PET-MAD-S 1.6 (machine-learned potential) predicts that Ga3Sc2Sb5 in Imm2 has a ΔEf of -0.3 eV/atom.